formula; symmetry; theory; result
Sr6Pd2In; Immm; DFT-r2SCAN; "ρλ figure of merit along the worst transport axis 49.6 ×10⁻¹⁶ Ω m²; transport spin polarization -3 %"
Nb4MoFe; #123; DFT-r2SCAN; ρλ figure of merit along the worst transport axis 20.8 ×10⁻¹⁶ Ω m²